Relaxed structures from a DFT study of Se on O's site in ZnO (P63mc)

They can include metastable forms and reference structures, such as a clean host or a free molecule. Learned potentials proposed many of the starting structures, and made any amorphous part.

A periodic cell (O69SeZn70, charge +2), relaxed in HSE06:
140
Lattice="0 11.2078 -5.2115 8.0885 -8.4059 -5.2115 -8.0885 -8.4059 -5.2115" pbc="T T T"
O 0.007 -9.358 -13.665
O -0.069 -3.686 -13.484
Zn 1.589 -4.661 -13.056
Zn 0.003 -7.496 -13.016
Zn -1.678 -4.71 -12.956
Zn -3.239 -1.864 -13.011
Zn 3.229 -1.851 -13.013
Zn -0.01 -1.786 -12.941
O -1.613 -10.231 -11.063
O -3.161 -7.491 -11.111
O 0.036 -7.476 -11.055
O 3.245 -7.462 -11.051
O 1.622 -4.679 -11.084
O -4.867 0.905 -11.081
O 1.617 -10.26 -11.046
O -1.637 -4.689 -11.001
O -3.232 -1.854 -11.044
O 3.228 -1.886 -11.044
O -0.003 -1.848 -10.981
O 1.606 0.935 -10.986
O 4.842 0.926 -11.049
O -1.63 0.974 -11.005
O -0.073 -12.964 -10.934
Zn 0.004 -3.747 -10.453
Zn 4.857 -0.952 -10.459
Zn 1.612 -12.099 -10.361
Zn -1.704 -12.035 -10.357
Zn 0.01 -9.333 -10.403
Zn -1.566 -6.557 -10.404
Zn 1.632 -6.53 -10.415
Zn 3.234 -3.76 -10.443
Zn -3.221 -3.702 -10.406
Zn -4.852 -0.968 -10.419
Zn -1.634 -0.909 -10.427
Zn 1.632 -0.943 -10.398
Zn -6.55 1.566 -10.423
Zn -3.281 1.888 -10.439
Zn -0.003 1.867 -10.359
Zn 3.241 1.868 -10.417
Zn 6.457 1.85 -10.406
Zn -0.397 -14.716 -10.142
O -4.719 -6.467 -8.614
O -3.247 -9.328 -8.452
O 0.013 -3.758 -8.473
O 3.27 -3.784 -8.469
O 4.891 -0.972 -8.484
O -1.639 -0.932 -8.454
O -6.487 1.878 -8.508
O -3.276 1.88 -8.465
O -4.88 4.683 -8.494
O -1.658 4.663 -8.475
O 1.609 4.686 -8.477
O -1.635 -12.101 -8.39
O 1.615 -12.119 -8.395
O 0.008 -9.34 -8.425
O 3.244 -9.337 -8.429
O 4.943 -6.562 -8.427
O -1.575 -6.547 -8.435
O 1.65 -6.545 -8.441
O -6.485 -3.765 -8.435
O 6.532 -3.812 -8.424
O -3.228 -3.714 -8.44
O 1.638 -0.961 -8.397
O -4.871 -0.926 -8.447
O 3.265 1.868 -8.412
O 6.499 1.865 -8.443
O 4.852 4.681 -8.427
O 0.018 1.858 -8.305
Zn -0.036 -1.898 -7.887
Zn 3.291 -1.921 -7.878
Zn -1.696 0.914 -7.876
Zn 1.686 0.895 -7.869
Zn 4.903 0.887 -7.872
Zn -0.016 3.815 -7.88
Zn 3.218 3.771 -7.857
Zn -4.839 -10.306 -7.848
Zn 4.859 -10.271 -7.816
Zn -1.618 -10.228 -7.777
Zn 1.625 -10.248 -7.768
Zn -3.2 -7.461 -7.843
Zn 0.037 -7.476 -7.802
Zn 3.267 -7.469 -7.824
Zn -4.837 -4.656 -7.835
Zn -1.613 -4.669 -7.843
Zn 1.627 -4.672 -7.839
Zn 4.876 -4.69 -7.798
Zn -6.468 -1.874 -7.804
Zn -3.254 -1.856 -7.807
Zn 6.493 -1.903 -7.821
Zn -4.877 0.938 -7.809
Zn -3.264 3.736 -7.82
Zn -1.634 6.528 -7.831
Zn 1.611 6.548 -7.824
Se -6.742 -7.327 -6.196
O -3.244 -7.454 -5.866
O -1.644 -4.677 -5.86
O 1.61 -4.66 -5.862
O -4.837 -4.537 -5.861
O -0.064 -1.908 -5.905
O 3.301 -1.91 -5.903
O -1.622 0.932 -5.857
O -3.234 3.712 -5.85
O 0.01 3.758 -5.862
O 3.235 3.817 -5.886
O -1.646 6.472 -5.856
O -0.095 9.233 -5.887
O -0.006 -7.495 -5.814
O 3.193 -7.484 -5.846
O 4.856 -4.667 -5.827
O -3.234 -1.812 -5.834
Zn 0.009 1.874 -5.775
O 1.609 6.536 -5.845
O 6.347 -7.467 -5.746
O 1.673 0.91 -5.694
Zn 1.616 -1.14 -5.415
Zn 3.421 1.98 -5.396
Zn -1.607 -6.535 -5.241
Zn 1.596 -6.522 -5.243
Zn 4.734 -6.512 -5.177
Zn -4.655 -6.325 -5.202
Zn -0.023 -3.769 -5.235
Zn 3.227 -3.758 -5.216
Zn -3.196 -3.659 -5.213
Zn -4.867 -0.92 -5.198
Zn -1.612 -0.925 -5.209
Zn 4.857 -0.921 -5.22
Zn -3.237 1.862 -5.194
Zn -1.635 4.632 -5.191
Zn 1.617 4.685 -5.198
Zn -0.047 7.383 -5.213
Zn 1.856 0.797 -3.545
O 1.627 -1.086 -3.417
O -0.018 -3.768 -3.262
O 3.236 -3.761 -3.246
O -3.241 -3.729 -3.235
O -1.593 -0.912 -3.23
Zn 0.003 -1.904 -2.651
Zn -1.632 0.871 -2.475
O 0.371 1.658 -2.495
Zn 0.044 3.788 -2.452

A periodic cell (O69SeZn70, charge +1, net moment 1 μB), relaxed in HSE06:
140
Lattice="0 11.2078 -5.2115 8.0885 -8.4059 -5.2115 -8.0885 -8.4059 -5.2115" pbc="T T T"
O 0.007 -9.352 -13.659
O -0.018 -3.717 -13.638
Zn 1.637 -4.666 -13.068
Zn -0.017 -7.494 -13.006
Zn -1.632 -4.69 -13.01
Zn -3.229 -1.876 -13.041
Zn 0.006 -1.831 -13
Zn 3.245 -1.818 -12.981
O -0.054 -12.966 -11.06
O 1.62 -10.274 -11.05
O -1.628 -10.221 -11.055
O -3.221 -7.462 -11.067
O 1.621 -4.674 -11.091
O -3.197 -1.912 -11.068
O -4.789 0.821 -11.071
O 0.006 -7.477 -11.045
O 3.228 -7.479 -11.045
O -1.605 -4.689 -11.049
O 0.012 -1.87 -11.037
O 3.232 -1.859 -11.017
O -1.611 0.934 -11.047
O 1.621 0.924 -11.041
O 4.856 0.943 -11.045
Zn -1.678 -12.057 -10.417
Zn 1.623 -12.138 -10.416
Zn 0.012 -9.342 -10.416
Zn -1.601 -6.549 -10.413
Zn 1.619 -6.529 -10.433
Zn -3.211 -3.759 -10.416
Zn 0.013 -3.746 -10.44
Zn 3.232 -3.743 -10.444
Zn -4.808 -1.036 -10.42
Zn -1.613 -0.935 -10.439
Zn 1.617 -0.93 -10.395
Zn 4.857 -0.924 -10.427
Zn -3.236 1.865 -10.433
Zn 0.008 1.86 -10.418
Zn 3.232 1.859 -10.415
Zn 6.482 1.867 -10.43
Zn -0.323 -14.728 -10.337
Zn -6.449 1.475 -10.342
O -4.849 -6.535 -8.479
O 1.613 -6.537 -8.458
O 0.001 -3.748 -8.464
O 3.232 -3.744 -8.464
O -1.626 -0.942 -8.466
O 4.863 -0.927 -8.453
O -3.247 1.868 -8.459
O 6.487 1.866 -8.455
O -1.613 4.669 -8.455
O 1.627 4.674 -8.459
O 4.862 4.662 -8.456
O -1.618 -12.133 -8.442
O 1.623 -12.142 -8.441
O -3.247 -9.333 -8.443
O 0.001 -9.346 -8.441
O 3.237 -9.346 -8.441
O -1.62 -6.544 -8.441
O 4.84 -6.541 -8.44
O -6.467 -3.753 -8.442
O -3.233 -3.747 -8.443
O 6.462 -3.729 -8.443
O -4.853 -0.95 -8.448
O 1.616 -0.93 -8.412
O -6.466 1.834 -8.43
O 0.004 1.866 -8.429
O 3.233 1.867 -8.426
O -4.8 4.705 -8.363
Zn -0.017 -1.884 -7.854
Zn 3.254 -1.88 -7.856
Zn -1.63 0.921 -7.857
Zn -4.848 -10.296 -7.837
Zn -1.621 -10.262 -7.811
Zn 1.619 -10.27 -7.808
Zn 4.862 -10.254 -7.809
Zn -3.229 -7.474 -7.811
Zn 0.006 -7.477 -7.827
Zn 3.221 -7.477 -7.827
Zn -4.848 -4.664 -7.804
Zn -1.609 -4.675 -7.82
Zn 1.619 -4.672 -7.831
Zn 4.846 -4.671 -7.827
Zn -6.468 -1.88 -7.811
Zn -3.23 -1.878 -7.818
Zn 6.469 -1.865 -7.816
Zn -4.826 0.908 -7.793
Zn 1.618 0.936 -7.801
Zn 4.865 0.933 -7.839
Zn -3.195 3.712 -7.782
Zn 3.237 3.746 -7.833
Zn 0.011 3.75 -7.845
Zn -1.618 6.533 -7.825
Zn 1.622 6.535 -7.821
Se -6.462 -7.471 -5.911
O 1.619 -4.668 -5.854
O -0.028 -1.886 -5.874
O 3.265 -1.883 -5.874
O -1.648 0.929 -5.879
O -0.003 3.77 -5.869
O 3.243 3.752 -5.852
O -1.647 6.51 -5.851
O -0.038 9.247 -5.85
O -3.148 -7.469 -5.838
O 0.032 -7.49 -5.85
O 3.207 -7.491 -5.849
O 6.389 -7.468 -5.846
O -1.61 -4.667 -5.841
O 4.851 -4.668 -5.844
O -4.798 -4.588 -5.831
O -3.225 -1.829 -5.846
O 1.612 0.934 -5.775
O -3.234 3.715 -5.82
O 1.622 6.521 -5.841
Zn 1.617 -1.011 -5.335
Zn -0.069 1.909 -5.329
Zn 3.278 1.897 -5.289
Zn -1.537 -6.53 -5.216
Zn 1.62 -6.53 -5.223
Zn 4.773 -6.53 -5.218
Zn -3.178 -3.665 -5.199
Zn 0.008 -3.741 -5.217
Zn 3.231 -3.741 -5.223
Zn -4.858 -0.938 -5.205
Zn -1.607 -0.917 -5.215
Zn 4.841 -0.912 -5.212
Zn -3.251 1.853 -5.2
Zn -1.633 4.661 -5.203
Zn 1.62 4.659 -5.209
Zn -0.03 7.382 -5.208
Zn -4.542 -6.356 -5.07
O 1.617 -1.008 -3.337
O -0.064 1.905 -3.334
O 0.003 -3.751 -3.242
O 3.241 -3.753 -3.248
O -3.225 -3.717 -3.225
O -1.6 -0.925 -3.234
Zn 1.568 0.905 -3.168
Zn -0.002 -1.889 -2.619
Zn -1.631 0.939 -2.613
Zn -0.01 3.748 -2.614

A periodic cell (O69SeZn70), relaxed in HSE06:
140
Lattice="0 11.2078 -5.2115 8.0885 -8.4059 -5.2115 -8.0885 -8.4059 -5.2115" pbc="T T T"
O -0.035 -9.3 -13.654
O -0.01 -3.747 -13.631
Zn 3.235 -1.889 -13.066
Zn -0.02 -7.445 -13.01
Zn -1.637 -4.665 -13.014
Zn 1.626 -4.668 -13.046
Zn -3.24 -1.86 -13.03
Zn 0 -1.89 -13.014
O 0.003 -13.079 -11.052
O -1.613 -10.276 -11.056
O 1.615 -4.666 -11.061
O -3.234 -1.858 -11.053
O 3.235 -1.882 -11.085
O -4.854 0.936 -11.051
O -1.614 0.92 -11.055
O 1.613 -10.256 -11.037
O -0.003 -7.465 -11.039
O 3.235 -7.474 -11.034
O -1.641 -4.676 -11.038
O -0.009 -1.884 -11.044
O 1.616 0.929 -11.037
O 4.853 0.928 -11.037
Zn 1.621 -0.959 -10.457
Zn 4.849 -0.959 -10.457
Zn -0.036 -14.93 -10.386
Zn -1.621 -12.142 -10.44
Zn 1.581 -12.117 -10.386
Zn -0.012 -9.329 -10.417
Zn -1.641 -6.548 -10.42
Zn 1.617 -6.529 -10.433
Zn -0.01 -3.754 -10.423
Zn -3.256 -3.731 -10.417
Zn 3.235 -3.738 -10.434
Zn -4.854 -0.935 -10.426
Zn -1.615 -0.943 -10.415
Zn -6.476 1.824 -10.383
Zn -3.232 1.825 -10.383
Zn -0.01 1.876 -10.446
Zn 3.235 1.869 -10.433
Zn 6.479 1.876 -10.446
O -1.604 -12.184 -8.463
O -3.176 -9.429 -8.451
Se -4.856 -6.529 -8.482
O 1.65 -6.521 -8.456
O 4.819 -6.522 -8.456
O 3.235 -3.727 -8.458
O 1.619 -0.965 -8.484
O 4.85 -0.965 -8.484
O -0.013 1.895 -8.476
O 6.482 1.895 -8.476
O -4.854 4.66 -8.488
O 1.599 4.691 -8.478
O 4.87 4.691 -8.478
O 1.606 -12.144 -8.417
O 0.015 -9.35 -8.437
O 3.235 -9.343 -8.429
O -1.523 -6.545 -8.446
O -0.008 -3.742 -8.446
O 6.478 -3.742 -8.446
O -6.516 -3.628 -8.44
O -3.191 -3.628 -8.44
O -4.854 -0.914 -8.442
O -1.585 -0.894 -8.442
O -6.472 1.857 -8.415
O -3.236 1.857 -8.416
O 3.235 1.87 -8.444
O -1.61 4.658 -8.419
Zn 1.581 0.906 -7.928
Zn 4.889 0.906 -7.928
Zn 3.235 3.782 -7.919
Zn -4.854 -10.259 -7.823
Zn -1.568 -10.345 -7.817
Zn 1.626 -10.281 -7.803
Zn 4.843 -10.282 -7.803
Zn 0.075 -7.48 -7.824
Zn 3.234 -7.472 -7.817
Zn -1.636 -4.677 -7.824
Zn 1.619 -4.656 -7.832
Zn 4.85 -4.656 -7.832
Zn 0.004 -1.877 -7.823
Zn 3.235 -1.866 -7.819
Zn 6.466 -1.877 -7.823
Zn -6.504 -1.777 -7.802
Zn -3.203 -1.778 -7.802
Zn -4.854 0.942 -7.793
Zn -1.599 0.961 -7.799
Zn -3.245 3.738 -7.835
Zn 0.017 3.741 -7.803
Zn -1.619 6.515 -7.802
Zn 1.62 6.546 -7.818
Zn -2.962 -7.637 -7.696
Zn -4.854 -4.337 -7.69
O 1.565 0.9 -5.962
O 4.905 0.9 -5.962
O 3.235 3.804 -5.955
O 0.01 -7.467 -5.851
O 6.459 -7.467 -5.851
O 1.624 -4.655 -5.855
O 4.845 -4.655 -5.855
O -6.526 -7.508 -5.75
O -3.182 -7.507 -5.752
O 3.235 -7.471 -5.837
O -1.622 -4.674 -5.841
O -3.232 -1.851 -5.825
O -0.006 -1.87 -5.845
O 3.235 -1.851 -5.84
O -1.616 0.941 -5.827
O -3.234 3.74 -5.85
O 0.022 3.729 -5.826
O -1.61 6.522 -5.832
O 1.615 6.548 -5.841
O -0.006 9.326 -5.843
O -4.854 -4.606 -5.745
Zn 3.235 1.869 -5.618
Zn -4.854 -6.541 -5.284
Zn -1.584 -6.524 -5.175
Zn 1.616 -6.518 -5.236
Zn 4.853 -6.518 -5.236
Zn -3.201 -3.711 -5.175
Zn 0.002 -3.736 -5.228
Zn 3.235 -3.718 -5.213
Zn -4.854 -0.931 -5.195
Zn -1.607 -0.924 -5.206
Zn 1.612 -0.92 -5.217
Zn 4.857 -0.92 -5.217
Zn -3.236 1.877 -5.221
Zn 0.022 1.858 -5.208
Zn -1.609 4.652 -5.212
Zn 1.637 4.675 -5.206
Zn -0.005 7.463 -5.203
O -0.016 -3.778 -3.251
O -3.225 -3.738 -3.205
O 3.235 -3.732 -3.236
O 1.557 -1.023 -3.239
O -1.635 -0.945 -3.226
O -0.097 1.86 -3.234
Zn -0.051 -1.939 -2.605
Zn -1.695 0.926 -2.613
Zn 0.017 3.729 -2.612
Zn 1.341 0.768 -2.482
